Simulation summary

(110) surface of molybdenum, initially bare, with 7.2 sulfur atoms added per square nanometer, recoil ejection of MoS from the surface, kick along the outward normal to the group MoS as a whole with ligands that it shared with its neighbours, which has 10 Mo-Mo, 1 Mo-S and 3 S-Mo bonds to the surface and whose Mo lies 1.72 Å below the highest atom, 0.84 nm² cell at 0 K, one trajectory after a recoil of 11.58 eV by r2SCAN molecular dynamics → force pulling the MoS back (at 13.98 fs) 5.13 eV/Å, force pulling the MoS back (at 27.99 fs) 4.12 eV/Å, force pulling the MoS back (at 43.03 fs) 2.77 eV/Å, force pulling the MoS back (at 60.42 fs) 2.28 eV/Å, force pulling the MoS back (at 84.27 fs) 2.00 eV/Å, force pulling the MoS back (at 108.74 fs) 1.46 eV/Å
gas-phase dipolar dissociation e⁻ + CoF(CO)3 → CoF(CO)2⁻ + CO⁺ + e⁻ by CCSD(T)//ωB97X-D3(BJ) (remark: not checked against measurements; some of this molecule's thresholds have a large triples correction; a ground state's spin is unsure) → thermochemical threshold energy at 0 K 13.10 eV
bare Ru(0001), band of the skeletal bend at Ru bonded to C and 9 Ru (mixed with the skeletal bend at CH2 bonded to C and three Ru; antisymmetric Ru-C stretch of CH2 bonded to C and three Ru; one mode per cell) at the reacting site before the step Et* → CH2=CH2* + H* (earlier: Et is adsorbed alone), 1.0 nm² cell by GGA-PBEsol (remark: not checked against measurements) → infrared intensity (per cell, field normal to the surface) 0.0 km/mol
clean TiN(100) surface, surface Ti atom (bonded to 5 N, and to Si of the adsorbate; 0.1 Å below the adsorbate-free surface's top heavy atom) beside reacted SiMeCl3 (split into CH3Cl2Si (on Ti) and Cl (on Ti)), coverage 0.86 per nm² by r2SCAN ΔSCF on r2SCAN+rVV10 geometries (remark: its lab check passed, but had no case like this; other products may be lower) → core-level Ti 2p3/2 binding-energy shift (relative to the substrate's own line) 0.05 eV, initial-state part of the Ti 2p3/2 shift (relative to the substrate's own line) 0.02 eV, final-state (screening) part of the Ti 2p3/2 shift (relative to the substrate's own line) 0.03 eV
N vacancy near the interface of SiO2 on Si3N4 (model 2), 0.4 Å into the amorphous SiO2 from interface 2, at a site bonded to 3 Si, Fermi level at the VBM of amorphous Si3N4, against N2 molecules by HISS (remark: one site in one model; includes a wider rearrangement of the stack; the defect moves or rebonds away from this site; not checked against measurements) → formation energy (charge +1) 0.60 eV
amorphous InGaO_x (In/Ga = 3/1), O atom (bonded to 1 In and 2 Ga; to 2 In and 2 Ga without the defect; 3.65 Å from the defect) at an O vacancy holding two H (charge +2; as one H on metal and a hydroxyl; the missing O was bonded to 3 In and 1 Ga; nearest metals Ga at 2.0 Å, In at 2.1 Å, In at 2.2 Å, In at 2.4 Å and In at 3.6 Å) by LAK on r2SCAN geometries (remark: such values missed their lab check; a learned potential made the glass; the sign means little, as η is near 1) → quadrupole coupling C_Q of ¹⁷O 4.09 MHz
AlGa3P4 [P-43m], Rh_{Al} center, an ordered alloy by DD-RSH-CAM (remark: a charge may not be stable; a further charge may be stable) → highest stable charge 2 e, lowest stable charge -2 e
(0001) face of alpha-quartz SiO2 bearing 9.7 geminal silanols per square nanometer, etch step (*O)SiF3 + SF4(g) → *OSF3 + SiF4(g) (SF4 breaking the last Si-O back bond; once the site has reacted with 1 HF), 1.44 nm² cell by RPBE//r2SCAN+rVV10 (remark: r2SCAN+rVV10 missed its lab check on barriers; the saddle may be that of another motion) → activation barrier (from the adsorbed state) 1.78 eV, transition-state energy (relative to the separated reactants) 2.03 eV, reverse barrier (from the adsorbed products) 1.19 eV, overall barrier (largest rise from any state to a later one, desorption included) 2.03 eV
P42/nmc tetragonal modification of HfO2, clamped to the polar phase's (101) plane at +3% biaxial strain, in its own lowest orientation by r2SCAN+rVV10 (remark: this method missed its lab check; the tetragonal cell is distorted, and is tetragonal only on average) → energy relative to the polar Pca21 film 27.7 meV per formula unit
clean NiAl(110) surface, C atom (bonded to O and 2 C, and to Ni of the surface; one of 2 alike) of intact adsorbed hexafluoroacetylacetone (enol), coverage 1.08 per nm² by r2SCAN ΔSCF on r2SCAN+rVV10 geometries (remark: not checked against measurements) → core-level C 1s binding-energy shift (relative to C bonded to O and 2 C in gaseous Hhfac, a mean over 2 such atoms, after adding the adsorbate-free surface's work function) -3.71 eV, initial-state part of the C 1s shift (relative to C bonded to O and 2 C in gaseous Hhfac, a mean over 2 such atoms, after adding the adsorbate-free surface's work function) -0.75 eV, final-state (screening) part of the C 1s shift (relative to C bonded to O and 2 C in gaseous Hhfac, a mean over 2 such atoms, after adding the adsorbate-free surface's work function) -2.96 eV
silicon-I, (Si_{i} + Bi_{Si}) complex, charge 0, spin 1/2, about Cs symmetry, nucleus: Si with 4 Si at 2.29 to 2.45 Å and 1 Bi at 3.06 Å, part of the defect, 3.06 Å from the atom with the most spin by DD-PBE0 on HSE06 geometries (remark: the isotropic part lacks core polarization) → isotropic ²⁹Si hyperfine coupling a -8.70 MHz, axial ²⁹Si hyperfine coupling b (A∥ = a + 2b) -7.15 MHz
monoclinic (P21/c) Hf0.5Zr0.5O2 with Mg on 6.25% of the cation sites and W on 6.25% of the cation sites, stress-free, one quasi-random Hf14Zr14Mg2W2O64 cell by r2SCAN+rVV10 → mean Born effective charge of Mg 2.38 e, mean Born effective charge of Hf 5.20 e, mean Born effective charge of Zr 5.27 e, mean Born effective charge of W 6.84 e, mean Born effective charge of O -2.58 e
clean Cu(100), ordered monolayer of the sulfonic acid C10H5F17O3S (R-SO3H → RSO3* + ½ H2, R = 1H,1H,2H,2H-perfluorodecyl), 2.63 molecules per nm², 1 per cell by optB88-vdW on rev-vdW-DF2 geometries (remark: not checked against measurements; noisy by about 0.05 eV) → work function of the uncoated surface 4.83 eV
HfO2 in the tetragonal P42/nmc phase with 12.5% lanthanum and 6.25% molybdenum substitution on the cation sublattice, stress-free, one quasi-random Hf26La4Mo2O64 cell by r2SCAN+rVV10 (remark: the tetragonal cell is distorted, and is tetragonal only on average) → density 9.518 g/cm³, effective polar phonon frequency 233 cm-1
interstitial O near the interface of amorphous Al2O3 on bixbyite In2O3(001), 0.4 Å into the amorphous Al2O3 from interface 2, bonded to 2 Al + 1 In at charge +2, bonded to 4 Al at charge -2 by HSE (remark: one site in one model; the defect moves or rebonds away from this site; its depth differs with its charge) → net spin moment (charge state +1) 1 μB, length of the O atom's shortest bond, to Al (charge state +1) 1.831 Å, intrinsic atomic orbital (IAO) charge of the O atom (charge state +1) -0.84 e, largest Hirshfeld spin of one atom, on O (charge state +1) 0.49 μB
fluorine incorporated in place of oxygen in a low-density amorphous InGaZnO4 network (mass density 5.24 g/cm³), mean over 3 sites with 1 In + 2 Zn around the defect's anion, Fermi level at the conduction band minimum, against ½F2 and ½O2 by HSE (remark: a learned potential made the glass; not checked against measurements) → formation energy (charge +1) -1.00 eV
α-silicon nitride, Re_{Si} center, on the 6c site with 4 N neighbours at a mean 1.74 Å by r²SCAN (remark: the spin is unsure) → unpaired electrons (charge -4) 1
near-interfacial V_O defect containing 2 added H atoms, a-HfO2 on a-SiO2, 2.0 Å into the amorphous HfO2 from interface 1 by HSE (remark: one site in one model; this method missed its lab check) → isotropic Hf-177 hyperfine coupling of the atom with the most spin (charge state +1) 214.6 MHz
F adatom on Si-precovered (14.8 per nm²), Si-terminated Mo3Si(110), 1.35 nm² cell by optB88-vdW//rev-vdW-DF2 (remark: the same calculation in rev-vdW-DF2 missed its lab check on clean surfaces; the surface itself rearranges; the layer rearranges into a higher form than its reference, and a lower one may exist; an adsorbed state may be short-lived; the layer has a lower arrangement that the search missed) → adsorption energy (negative if bound) -5.49 eV, change in adsorption energy from the clean surface (positive if weaker) -0.41 eV
gas-phase dissociative ionization e⁻ + V(SiMe3)Cl3 → V(SiMe3)Cl2⁺ (rearranged) + Cl + 2 e⁻ by B2GP-PLYP-D3(BJ)//ωB97X-D3(BJ) (remark: not checked against measurements; spin-contaminated) → thermochemical threshold energy at 0 K 9.84 eV
Ge(111) with a single hydrogen atom chemisorbed on each first-layer germanium atom, etch step (*Ge)GeHF2 + HF(g) + H2O(g) → *GeH + GeHF3(g) + H2O(g) (HF breaking the last Ge-Ge back bond, with H2O as the proton's relay), 1.25 nm² cell by r2SCAN+rVV10 → length of the new Ge-H bond in the product 1.54 Å
alpha-alumina, Ir_{Al} center, charge +3, spin 3/2, about C3 symmetry, nucleus: Ir with 6 O at 1.87 to 1.94 Å, part of the defect and with the most spin by DD-PBE0 on HSE06 geometries (remark: transition-metal guests' couplings missed their lab check; the orbital term is left out, and may be large; the isotropic part lacks core polarization) → axial ¹⁹³Ir hyperfine coupling b (A∥ = a + 2b) -0.04 MHz
amorphous InGaZnO_x (In/Ga/Zn molar ratio 1/4/1), O atom (bonded to 2 Ga and 1 Zn; 1.67 Å from the defect) at an O vacancy (charge +2; the missing O was bonded to 2 Ga and 1 Zn; nearest metals Ga at 1.9 Å, Zn at 2.1 Å, Ga at 2.6 Å, Ga at 3.4 Å and Ga at 3.4 Å) by r²SCAN (remark: not checked against measurements; a learned potential made the glass; includes a lasting rearrangement of the glass; without the cell's charged background, about 0.2 eV higher per unit of positive charge; with the core hole its sign may differ) → initial-state O 1s binding-energy shift (relative to its element's mean in the defect-free film) 0.68 eV, initial-state O 1s binding-energy shift (relative to the same atom without the defect) 0.49 eV
w-aluminum nitride, Mg_{i} center, neutral, 1e20 defects/cm³ by HSE06 (partly with r2SCAN force constants) + T-matrix and Boltzmann transport (remark: the same calculation in r2SCAN missed its lab check) → mean phonon-defect scattering rate (2 THz) 1.2 ns⁻¹, mean phonon-defect scattering rate (3 THz) 10 ns⁻¹, mean phonon-defect scattering rate (4 THz) 140 ns⁻¹, mean phonon-defect scattering rate (6 THz) 240 ns⁻¹, mean phonon-defect scattering rate (8 THz) 210 ns⁻¹, mean phonon-defect scattering rate (12 THz) 240 ns⁻¹